Calculated properties

formula; system; method; remark; log10(R_Cu(111)/R_SiO2) for uptake at 150 °C; log10(R_Cu(111)/R_SiO2) for uptake at 250 °C; log10(R_Cu(111)/R_SiO2) for uptake at 350 °C
bare Cu(111) versus amorphous SiO2 with 4.1 OH per nm²; "initial uptake of (cyclopentadienyl)tris(dimethylamido)hafnium after the inhibitor diethyl sulfide (100 Pa; a full layer wherever it stays), precursor at 10 Pa"; transition-state theory on rev-vdW-DF2//r2SCAN+rVV10 (no better than guessing on published processes); "this method missed its lab check on sticking probabilities; first steps on ideal surfaces, not a film's selectivity; one patch of a glass that a learned potential made; the slab has a lower form; this approach missed its lab check on selectivity; uptake on Cu(111) is rough"; -1.6; -2.5; -3.1